{"formula": "ordered Ge0.5SiSn0.5C", "sg": "P3m1", "case": "+1.5% biaxial strain in the (0001) plane", "xc": "PBEsol", "average volume per atom [A^3/atom]": 15.9}
{"formula": "ordered Ge0.3Si0.7", "sg": "Imm2", "case": "+3% biaxial strain in the (001) plane", "xc": "r2SCAN", "average volume per atom [A^3/atom]": 21.6}